First-principles data

| Compound | Case | Theory | Remark | Result |
|---|---|---|---|---|
| corundum (Al₂O₃) | pair made of Al-site Zr and Al-site Y, charge 0, spin 1/2, about C3 symmetry, nucleus: Zr with 6 O at 2.05 to 2.16 Å, part of the defect and with the most spin | HSE06 | not checked against measurements | quadrupole coupling eQVzz/h of ⁹¹Zr 0.55 MHz |
| CH₃C(CH₂)NCHCH/NiSi(010) (Ni/Si-terminated, axis convention b < a < c) | - | rev-vdW-DF2 | - | shortest bond from adsorbate C to surface Si 1.88 Å; shortest bond from adsorbate N to surface Si 1.90 Å; longest C-C bond length within the adsorbate 1.50 Å; longest C-N bond length within the adsorbate 1.42 Å |